Computed values

## α-cristobalite SiO2(101) with 4.9 single silanols per nm², band of the antisymmetric Si-C stretch of CH3 bonded to Si (mixed with the rock of CH3 bonded to Si; skeletal bend at Si bonded to two C, N and O; one mode per cell) at the reacting site after the step O-H* + SiMe3(NC4H8) → O-SiMe2(NC4H8)* + CH4, 1.6 nm² cell
rev-vdW-DF2 results
remark: not checked against measurements; the product may have lower forms
out-of-plane IR intensity per cell: 1.7 km/mol